Simulation summary

FePt2 (Immm, no. 71) was studied in r2SCAN, where its maximum ρλ over the transport axes equals 13.5 ×10⁻¹⁶ Ω m² and its transport spin polarisation equals 31 %.
TaPdAu2 (P21/m) was studied in r2SCAN, where its maximum ρλ over the transport axes equals 28.7 ×10⁻¹⁶ Ω m².
Co8Fe (I4/mmm, no. 139) was studied in r2SCAN, where its maximum ρλ over the transport axes equals 7.60 ×10⁻¹⁶ Ω m² and its transport spin polarisation equals 58 %.
NiRhCu3 (Cc) was studied in r2SCAN, where its maximum ρλ over the transport axes equals 18.6 ×10⁻¹⁶ Ω m² and its transport spin polarisation equals 36 %.